AM05 predicts that Nb2AlN (niobium aluminum nitride) (No. 194) has a calculated band gap of 0.00 eV.